Calculated properties

## amorphous Al3O3N, one Ne atom, at one cell's lowest site, centred 2.22 Å from the nearest atom of the undisturbed glass, closest contact Ne to O 2.39 Å, at rest
r2SCAN+rVV10 results
remark: a learned potential made the glass
q_Bader(Ne): -0.06 e
maximum host-atom displacement: 0.18 angstrom
E_strain (glass): 0.11 eV

## m-zirconia, Sc on the Zr site, charge +1, spin 1, about C1 symmetry, nucleus: O with 3 Zr at 2.05 to 2.22 Å, 4.08 Å from the atom with the most spin
HSE results
remark: a lower, rearranged state exists
p-orbital spin population in the atom's PAW sphere: 0.086 electrons

## SiCl4 adsorbate on a tetragonal MoSi2(112) slab with Si termination and a pre-existing F adlayer of 14.5 atoms nm⁻², 1.24 nm² cell
RPBE//rev-vdW-DF2 results
remark: the same calculation in rev-vdW-DF2 missed its lab check on clean surfaces; the surface itself rearranges; the layer has a lower arrangement that the search missed; may include a further rebuilding of the surface
ΔE_ads (negative for stable adsorption): 0.45 eV
change in E_ads with respect to the pristine surface (positive = less strongly bound): 0.22 eV

## SiHCl3* → SiCl3* + H* on a CoSi(100) slab (Co/Si-terminated) with a preadsorbed EtCp coverage of 1.9 nm⁻², 1.56 nm² cell
harmonic transition-state theory on RPBE//rev-vdW-DF2 results
remark: it may split as it lands; may be too fast, as any rise to the separated fragments isn't counted; the reactant is unbound in this method, so this means little
log10 of the forward rate coefficient in s⁻¹ at 200 °C: 5.0
log10 of the forward rate coefficient in s⁻¹ at 300 °C: 6.3
log10 of the forward rate coefficient in s⁻¹ at 400 °C: 7.3

## homogeneous gas-phase protolytic reaction between TaBr4I and HI producing TaBr3I2 and HBr
PBE0-D3(BJ)//ωB97X-D3(BJ) results
remark: the same calculation in ωB97M-V missed its lab check on transition metals' reaction enthalpies
enthalpy of reaction at 298 K: 8.8 kJ mol⁻¹

## bare amorphous Al2O3, O atom (bonded to C, and to Al of the surface) of intact adsorbed acetylacetone (enol), coverage 0.90 per nm²
r2SCAN on r2SCAN+rVV10 geometries results
remark: one small patch, and a learned potential made the glass; at best metastable, as a reacted form is lower
Q_Bader of O (ground state): -1.38 e
Bader charge of O with the core hole (hole charge included): -0.78 e
gain in QTAIM electron population of the adsorbate due to the core hole (exaggerates the charge transfer): 0.11

## 3-atom Nb nanocluster on the (101) face of α-cristobalite SiO2 carrying 2.4 Me3SiO groups/nm² and 2.4 OH groups/nm², lowest heaped or upright form
r2SCAN+rVV10 results
remark: may include a change of the surface itself; an atom lies within the surface; the heaped form may be barely stable, or a saddle
shortest Nb-Nb bond length in the cluster: 2.27 angstrom
shortest distance to a surface O atom: 2.31 angstrom
overall charge state of the cluster from Bader charge analysis: 0.53 e
cluster-projected net spin moment, Hirshfeld scheme: 0.9 μ_B
E_adh, frozen free-cluster reference (positive = bound): 1.93 eV

## one palladium atom on an unsupported 1T-ZrS2 monolayer with two sulfur vacancies, one on each side, at the closest possible distance
r2SCAN+rVV10 results
remark: not checked against measurements; the empty opening is metastable
out-of-plane migration barrier through the layer, starting at the deepest site: 1.13 eV

## amorphous In-Ga-Zn oxide (In:Ga:Zn = 1:1:2), Zn atom (bonded to 4 O; 3.67 Å from the defect) at an O vacancy (charge 0; the missing O was bonded to 2 In and 1 Ga; nearest metals Ga at 1.5 Å, In at 1.7 Å, In at 2.2 Å, Ga at 3.3 Å and Ga at 3.5 Å)
r²SCAN results
remark: not checked against measurements; a learned potential made the glass; with the core hole its sign may differ
Zn 1s binding energy shift without final-state effects, relative to the Zn average in the defect-free film: 0.70 eV
initial-state Zn 1s core-level binding energy shift relative to the same atom in the defect-free structure: 0.02 eV

## MgO (Fm-3m), Ga on Mg's site, charge +1
HSE06 (partly with r2SCAN force constants) + T-matrix results
remark: not checked against measurements; the defect's scattering is probably a little low; a charged defect's resonance can depend on the cell's size
lowest resonance frequency of phonon scattering from scattering phase shifts, sharp and broad resonances alike: 6.1 THz

## GaP (F-43m) with Te on 1.56% of the P sites (3.9×10²⁰ cm⁻³), periodic array of neutral dopants, at the undoped r2SCAN lattice
r²SCAN results
remark: the same calculation in HSE06 missed its lab check
spin-orbit-induced relative change in m*_opt of the undoped host at equivalent rigid-band electron doping: 0.0 %

## In-Ga-Zn oxide (amorphous, 3:1:1 metal atomic ratio), In atom (bonded to 6 O; 3.65 Å from the defect) at an O vacancy holding one H (charge -1; as H on metal; the missing O was bonded to 2 In and 2 Zn; nearest metals Zn at 1.7 Å, Zn at 1.9 Å, In at 2.4 Å, Zn at 2.5 Å and Ga at 3.2 Å)
r²SCAN results
remark: not checked against measurements; a learned potential made the glass; it may ionize in a larger cell; metals trap two of the electrons, and in HSE06 such forms are almost never as stable as charge +1; includes a lasting rearrangement of the glass; without the cell's charged background, about 0.2 eV higher per unit of positive charge; with the core hole its sign may differ
In 1s binding energy shift without final-state effects, relative to the In average in the defect-free film: -0.43 eV
initial-state In 1s core-level binding energy shift relative to the same atom in the defect-free structure: -0.07 eV

## β-Si3N4 (0001) facet functionalized with NH2 at 6.0/nm² and NH at 6.0/nm², C atom (in a molecule with no bond to the surface; bonded to 3 H and C; one of 3 alike) of intact adsorbed tBuCOOH, coverage 0.67 per nm²
HSE06 ΔSCF on r2SCAN+rVV10 geometries results
remark: its lab check passed, but had no case like this
binding energy E_b of the carbon 1s level with respect to the vacuum level of the surface without adsorbates (calibrated to one measured line): 288.88 eV

## gallium zinc oxide (amorphous, 2 Ga per 1 Zn), Zn atom (bonded to 4 O; 3.91 Å from the defect) at an O vacancy holding one H (charge +1; as H on metal; the missing O was bonded to 2 Ga and 1 Zn; nearest metals Ga at 2.1 Å, Zn at 2.4 Å, Ga at 2.5 Å, Ga at 2.6 Å and Zn at 3.2 Å)
LAK on r2SCAN geometries results
remark: such values missed their lab check; a learned potential made the glass
C_Q (e²qQ/h) of ⁶⁷Zn: 23.9 MHz

## silicon-doped cubic BN (space group F-43m), 1.56% N-site substitution, 1.3×10²¹ cm⁻³, periodic array of neutral dopants, at the undoped r2SCAN lattice, site symmetry 3m, no spin-orbit coupling
TASK on r2SCAN geometries results
remark: not checked against measurements; another form is close in energy, and other methods may prefer it; other states lie between the host-like edges
computed change in the gap between the host-like VBM and CBM on doping: 0.172 eV

## glassy Ga2O3, O atom (bonded to 3 Ga; 3.75 Å from the defect) at an O vacancy holding two H (charge +2; as one H on metal and a hydroxyl; the missing O was bonded to 3 Ga; nearest metals Ga at 1.7 Å, Ga at 2.1 Å, Ga at 2.9 Å, Ga at 3.3 Å and Ga at 3.4 Å)
LAK on r2SCAN geometries results
remark: such values missed their lab check; a learned potential made the glass
¹⁷O C_Q: 5.83 MHz